Compound	Symmetry	Method	Remark	Result
Lu3CuO6	P-1	HSE06	-	computed band gap 2.02 eV
BeInAlSe4	I-4	PET-OMAD-S (machine-learned potential)	without LO-TO splitting	highest zone-center phonon frequency 485 cm⁻¹